Calculated properties

| compound | space group | method | result |
|---|---|---|---|
| YNi5Si2 | Immm | r²SCAN | Bader volume averaged over Y sites 14.3 Å³; Bader volume averaged over Ni sites 13.2 Å³; Bader volume averaged over Si sites 12.4 Å³ |
| SrAu4Ga8Si | P4mm | r²SCAN | Bader volume averaged over Sr sites 18.4 Å³; Bader volume averaged over Au sites 25.2 Å³; Bader volume averaged over Ga sites 16.5 Å³; Bader volume averaged over Si sites 21.2 Å³ |
| CsTlMoCl6 | P312 | r2SCAN+U+rVV10 | Bader volume averaged over Cs sites 38.9 Å³; Bader volume averaged over Tl sites 32.5 Å³; Bader volume averaged over Mo sites 12.5 Å³; Bader volume averaged over Cl sites 33.2 Å³ |
| MnMoSe4 | Cm | r2SCAN+rVV10 | Bader volume averaged over Mn sites 10.0 Å³; Bader volume averaged over Mo sites 13.9 Å³; Bader volume averaged over Se sites 25.5 Å³ |
| Sr2MgPt3Ga4 | P-4m2 | r²SCAN | Bader volume averaged over Sr sites 18.2 Å³; Bader volume averaged over Mg sites 6.9 Å³; Bader volume averaged over Pt sites 28.6 Å³; Bader volume averaged over Ga sites 18.7 Å³ |
| RbK2AgF6 | P21/c | r²SCAN | Bader volume averaged over Rb sites 25.8 Å³; Bader volume averaged over K sites 20.2 Å³; Bader volume averaged over Ag sites 12.6 Å³; Bader volume averaged over F sites 17.1 Å³ |
| TiRh | Cmcm | r²SCAN | Bader volume averaged over Ti sites 9.6 Å³; Bader volume averaged over Rh sites 20.5 Å³ |
| Cu2GaCl6 | C2/m | r2SCAN+U+rVV10 | Bader volume averaged over Cu sites 13.2 Å³; Bader volume averaged over Ga sites 10.7 Å³; Bader volume averaged over Cl sites 29.7 Å³ |
| (NH4)4(H6TeO6)2(P4O12)·2H2O | P-1 | r2SCAN+rVV10 | Bader volume averaged over N sites 16.8 Å³; Bader volume averaged over H sites 2.1 Å³; Bader volume averaged over P sites 2.9 Å³; Bader volume averaged over Te sites 8.4 Å³; Bader volume averaged over O sites 17.2 Å³ |
| Co2Ni3 | R-3m | r²SCAN | Bader volume averaged over Co sites 10.5 Å³; Bader volume averaged over Ni sites 10.7 Å³ |
| Cr2Rh9Pt | P-1 | r²SCAN | Bader volume averaged over Cr sites 9.8 Å³; Bader volume averaged over Rh sites 14.4 Å³; Bader volume averaged over Pt sites 16.4 Å³ |
| TaNi9Ge2 | P4/mmm | r²SCAN | Bader volume averaged over Ta sites 12.1 Å³; Bader volume averaged over Ni sites 11.0 Å³; Bader volume averaged over Ge sites 12.7 Å³ |
| Ca2PdPt3Sb4 | P-4m2 | r²SCAN | Bader volume averaged over Ca sites 15.1 Å³; Bader volume averaged over Pd sites 21.4 Å³; Bader volume averaged over Pt sites 26.6 Å³; Bader volume averaged over Sb sites 23.8 Å³ |
| K2NaCa2TiSi7O19(OH) | P-1 | r²SCAN | Bader volume averaged over K sites 21.0 Å³; Bader volume averaged over Na sites 8.2 Å³; Bader volume averaged over Ca sites 11.8 Å³; Bader volume averaged over Ti sites 7.0 Å³; Bader volume averaged over H sites 1.4 Å³; Bader volume averaged over Si sites 2.8 Å³ |
| Cs3W2Cl9 | P63/mmc | r2SCAN+U+rVV10 | Bader volume averaged over Cs sites 35.8 Å³; Bader volume averaged over W sites 14.5 Å³; Bader volume averaged over Cl sites 29.8 Å³ |
| TaNbSi | Fmmm | r²SCAN | Bader volume averaged over Ta sites 16.6 Å³; Bader volume averaged over Nb sites 15.5 Å³; Bader volume averaged over Si sites 16.3 Å³ |